Compound; Symmetry; Case; Method; Remark; Highest phonon wavenumber at q = 0 (without LO–TO splitting) [1/cm]
Ca₄ClPS₂; I4/mmm; -; PET-OMAD-S (machine-learned potential); without LO-TO splitting; 307
Cu2In3Bi; Fmm2; -; PET-OMat-S (machine-learned potential); without LO-TO splitting; 138
ordered BaZn₀.₅Mg₀.₅; Imm2; -; PET-OMat-S (machine-learned potential); without LO-TO splitting; 170
AsCCr₄Mg₂; P-3m1; -; PET-OMat-S (machine-learned potential); without LO-TO splitting; 666
GeSi₅; P-3m1; -2% uniaxial strain along [0001]; GGA-PBEsol; without LO-TO splitting; 513
NiRuW₂; P4/mmm; -; GGA-PBEsol; without LO-TO splitting; 240
Al₇P₄Sb₃; R3m; -; MACE-MPA-0 (machine-learned potential); without LO-TO splitting; 425
AgCl₆CoCs₂; P-3m1; -; r²SCAN; without LO-TO splitting; 307
FeGaMnW; F-43m; -; r²SCAN; without LO-TO splitting; 321
Au₂Cr; Pnma; -; GGA-PBEsol; "not the ground state; without LO-TO splitting"; 211
MoN₄V₂Zr; P-6m2; -; MACE-MPA-0 (machine-learned potential); without LO-TO splitting; 579
GaO₄V; Pnc2; -; PET-OMat-S (machine-learned potential); without LO-TO splitting; 814